Crystal  Symmetry  Case  Method  Energy relative to the unstrained structure [meV/atom]  Mean biaxial stress (tension positive) [GPa]
CuCo₅S₈  F4̄3m, No. 216  +1% biaxial strain in the (111) plane  PET-OMat-S (machine-learned potential)  1.005  1.497